Calculated properties

Within G0W0@ωB97X-D3(BJ)//ωB97X-D3(BJ), gaseous NiO(OH) (name: hydroxooxonickel) (remark: not checked against measurements) is found to have an IE of occupied level 19, numbered from the top with degenerate levels merged of 27.7 eV and an IE of occupied level 20, numbered from the top with degenerate levels merged of 30.2 eV.